compound; case; method; remark; result
4-atom Co cluster on the clean buckled-dimer Si(100)-p(2×2) surface; lowest heaped or upright form; r²SCAN+rVV10; "may include a change of the surface itself; an atom lies within the surface"; "min. d(Co–Co), intracluster 2.34 Å; distance to the nearest surface Si atom 2.23 Å; sum of the Hirshfeld spin moments of the cluster atoms 6.7 μB; cluster–support adhesion energy, E_adh (gas-phase cluster fixed in the adsorbed geometry as reference, positive for binding) 9.27 eV"
gaseous GeBr4; name: germanium tetrabromide; ωB97M-V without VV10//ωB97X-D3(BJ); -; permanent electric dipole moment 0.00 D
reduced-density amorphous InGaZnO₄ (ρ = 5.24 g cm⁻³); "Ga atom (neighbours O at 1.85, 1.85, 1.86 and 1.93 Å; nearest metal Ga at 3.02 Å; 2.45 Å from the defect) at interstitial H (charge +1; as a hydroxyl; nearest metals Ga at 2.5 Å, Zn at 2.7 Å, In at 2.9 Å, Ga at 3.0 Å and In at 3.0 Å)"; HSE06 ΔSCF on r²SCAN geometries; "not checked against measurements; a learned potential made the glass; without the cell's charged background, about 0.2 eV higher per unit of positive charge"; Ga 2p chemical shift in binding energy, referenced to the average of all Ga sites in the defect-free film 0.60 eV
Pca2_1 Hf₀.₅Zr₀.₅O₂ (001) slab in vacuum (6 cation layers); polar axis c, Hf and Zr in alternate planes, with 2 × (F⁻ added on the positive face and O replaced by F on the negative face) per 26 Å² cell, faces named by its polarization as cut; HSE06 on r²SCAN+rVV10 geometries; "not checked against measurements; the film left that phase as it relaxed, and what it became depends on the search"; "slab excess energy over the bulk crystal and isolated HF and H₂O at 0 K, divided by the combined area of both faces -0.296 J/m^2; ΔE vs. bulk m-phase (P21/c) and free HF and H₂O at 0 K -14.4 meV per cation; vacuum level on the side the polarization points toward minus that on the opposite side 0.01 eV"
the gas-phase dissociative ionization e⁻ + ZnEtCl → ZnEt + Cl⁺ + 2 e⁻; -; CCSD(T)//ωB97X-D3(BJ); not checked against measurements; minimum energy thermochemically required for the reaction at 0 K 17.60 eV
an adatom of Bi on free-standing monolayer 1T-ZrS2; -; r²SCAN+rVV10+SOC; such values missed their lab check; "(1-/0) acceptor level above the valence band 1.82 eV; (1-/0) acceptor level below the conduction band -0.33 eV; vacuum-aligned ε(0/-1) -4.94 eV"
Pca2_1 HfO₂ (111) slab in vacuum (2 cation layers); polar axis c, with 4 × (O replaced by 2 F) on each face per 45 Å² cell, faces named by its polarization as cut; r²SCAN+rVV10; "not checked against measurements; the film left that phase as it relaxed, and what it became depends on the search; the phase may yet survive in DFT"; "ECN of cation layer 1 from the P+ surface 6.9; ECN of cation layer 2 from the P+ surface 6.6"
CH₂NHC* → CHNHC* + H* on Ru(10-11); -; harmonic transition-state theory on RPBE//rev-vdW-DF2; -; "200 °C forward rate constant, log10(k/s⁻¹) 9.2; 300 °C forward rate constant, log10(k/s⁻¹) 9.9; 400 °C forward rate constant, log10(k/s⁻¹) 10.4; log10 of the backward rate constant in site⁻¹ s⁻¹ at 300 °C and unit coverages 7.2"